DFT results

Formula	Space group	Method	Remark	Result
CdAg2GeSe2S2	C2, No. 5	DFT (LDA)	doubtful: it includes the strain energy of another functional's geometry	formation enthalpy -0.29 eV/atom
BiCaBaF	P4/nmm, No. 129	DFT-PBEsol	-	average volume per atom 29.5 Å3/atom